We ran a constant relaxation time in r²SCAN with spin-orbit coupling on In₄SnS₈ (R3m) (temperature: 300, doping: 20) and found that its thermopower at 300 K for electron doping of 10²⁰ cm⁻³ within the constant scattering time approximation is -30 uV/K and its S (p-type, 10²⁰ cm⁻³, 300 K, constant τ) is 345 uV/K. When Mg₁₅Ga (P-6m2) is calculated with r²SCAN, the area fraction of {0001} facets in the Wulff shape is 22.1 %. We ran HSEsol on Cu₁₂Nb₄Te₁₅Se (R3m) and found that its magnetic moment per atom is 0.00 Bohr magnetons per atom. We ran HSE06 on SiSeS (P2₁/c) and found that its calculated minimum direct band gap is 3.72 eV and its calculated energy gap including spin-orbit interaction is 3.69 eV. When Ga₈SnSi₇O₂₈ (P1) is calculated with r²SCAN, the shear modulus is 57 GPa and the Young's modulus of elasticity is 146 GPa. When the (100) face of SrPt₂Zn₄ (P4₂/mnm) is calculated with r²SCAN, the adsorption energy of the undissociated H₂ molecule with the r²SCAN meta-GGA is -0.08 eV. We ran r²SCAN on NaBa₁₆Cu₃₁O₃₂ (C2/m) and found that its compression modulus is 74 GPa. When BaCuInS₃ (Cmcm) is calculated with DD-r²SCANH with spin-orbit coupling, the calculated VBM–CBM gap is 1.57 eV. We ran r²SCAN on Y₃AgN (Imma) and found that its mean atomic volume is 21.6 Å^3/atom. We ran r²SCAN on Y4Ga2N (I4/mmm) and found that its ΔEf is -0.94 eV/atom. We ran GGA-PBEsol on epsilon-CoSi and found that its mean atomic volume is 10.5 Å^3/atom. We ran HSE06 on BaAgSF (P4/nmm) and found that its calculated minimum direct band gap is 2.59 eV. When BaMnCuAs2 (I-4m2) is calculated with r²SCAN, the lowest E_f (antisite pair) is 0.27 eV. When PbBiO₂Cl (Cmcm) is calculated with r²SCAN, the high-frequency dielectric constant ε∞ (r2SCAN) is 5.31. When CoHf₆N₄ (Cmcm) is calculated with r²SCAN, the shear modulus is 141 GPa and the Young's modulus of elasticity is 349 GPa. We ran r²SCAN on the (111) surface of Ni5Pt2 (C2/m) and found that its surface energy σ is 2.09 J m-2. When Ag2CdGeS4 (Pc) is calculated with r²SCAN+rVV10, the mean atomic volume is 22.7 Å^3/atom. We ran r²SCAN on the (210) surface of Sc5Rh2In4 (Pbam) and found that its surface energy σ is 1.37 J m-2. We ran RPBE on the (101) face of KPb₄Se₅ (C2/m) (remark: relaxed again to a volume 10% larger than its try's) and found that its RPBE-calculated hydrogen adsorption energy ΔE_H* is -0.42 eV. We ran r²SCAN+rVV10 on the (100) face of CsSnTeSe₂ (P-1) and found that its surface energy σ is 0.25 J m-2. When AlOF (Pnma) is calculated with HSE06, the calculated minimum direct band gap is 7.30 eV, the mass per unit volume is 3.40 g/cm^3 and the ΔE vs. competing phases is 76 meV per atom. We ran r²SCAN0 on LaZn₈Ti₇F₄₈ (R-3) and found that its calculated VBM–CBM gap is 1.01 eV. When PrAgGa (Imm2) is calculated with r²SCAN, the shear modulus is 33 GPa and the Young's modulus of elasticity is 85 GPa. When LaYAu₃ (P4/nmm) is calculated with r²SCAN, the ΔEf is -0.87 eV/atom. When Ba₂Ni₂Ga (R-3m) is calculated with r²SCAN+rVV10 (remark: the magnetic order is undecided), the magnetic moment per atom is 0.19 Bohr magnetons per atom. We ran the study of adsorption in HSE06 (starting from r²SCAN's structures) on the (010) face of NbGaSi (Cmcm) and found that its DFT-HSE06 adsorption energy of atomic oxygen is -0.11 eV. We ran r²SCAN+rVV10 on ZnIn2TeS3 (P3m1) and found that its ΔEf is -0.63 eV/atom. When Ba₂Ti₂O₅ (P4/mmm) is calculated with r²SCAN, the shear modulus is 84 GPa and the Young's modulus of elasticity is 208 GPa. We ran r²SCAN on RbBaPS₄ (Pnma) and found that its compression modulus is 20 GPa. When LiMgPO₄ (Pnma) is calculated with r²SCAN+U, scaled to measurement, the r²SCAN+U emission energy Eem of Mn²⁺ is 1.91 eV. We ran r²SCAN on the (041) face of RbYZnTe₃ (Cmcm) and found that its surface energy σ is 0.30 J m-2. When AuCu3-type LuPd₃ is calculated with r²SCAN, the ΔEf is -0.92 eV/atom.